Q: What does DFT-r2SCAN give for the Mg-Ag compound Mg₆Ag₅ [Immm, #71]?
A: The ΔHf is -0.2 eV/atom.

Q: What does DFT-r2SCAN give for LaCu2SiP [I4mm]?
A: The ΔHf is -0.7 eV/atom.

Q: What does DFT-r2SCAN give for the Sr-Zn-In compound SrZn₂In₅ [Immm, #71]?
A: The ΔHf is -0.2 eV/atom.

Q: What does r²SCAN+rVV10 give for C₁₇H₁₁N₃O₃ [P2₁, #4]?
A: The ΔHf is -0.1 eV/atom.

Q: What does DFT-r2SCAN give for Hf6AuAs2 [P-62m]?
A: The ΔHf is -0.7 eV/atom.

Task: estimate the r²SCAN+U+rVV10 result for CsTmMnCl₆ (cesium thulium manganese chloride) [P312, #149].
Answer: ΔHf -2.2 eV/atom

Q: What does DFT-r2SCAN give for the Pt-Cu-Ag compound Pt₂CuAg [R-3m, #166]?
A: The ΔHf is -0.1 eV/atom.

Task: estimate the DFT-r2SCAN result for RbAsP₂O₈ [P-3, #147].
Answer: ΔHf -2.1 eV/atom

Q: What does r²SCAN+U give for Li2Mn5(PO4)4 [P-1]?
A: The ΔHf is -2.5 eV/atom.

Task: estimate the r²SCAN+rVV10 result for Ca₃PBr₃ [P2₁/m, #11].
Answer: ΔHf -2.0 eV/atom

Q: What does DFT-r2SCAN give for Sc4ZnGaAl2 [R-3m]?
A: The ΔHf is -0.5 eV/atom.

Task: estimate the DFT-r2SCAN result for Np₃Se₄ (neptunium selenide) [I-43d, #220].
Answer: ΔHf -1.9 eV/atom

Q: What does DFT-r2SCAN give for the Ta-Ir-Ga compound TaIr₃Ga₂ [P4/mmm, #123]?
A: The ΔHf is -0.6 eV/atom.

Task: estimate the r²SCAN+rVV10 result for Zn₂Sn₂Sb₃As [C2, #5].
Answer: ΔHf -0.1 eV/atom

Q: What does DFT-r2SCAN give for the La-Zn-Ga compound La₃ZnGa [Cmcm, #63]?
A: The ΔHf is -0.4 eV/atom.

Task: estimate the r²SCAN+U result for Sr₃Co₂IrO₉ (strontium cobalt iridium oxide) [C2, #5].
Answer: ΔHf -2.0 eV/atom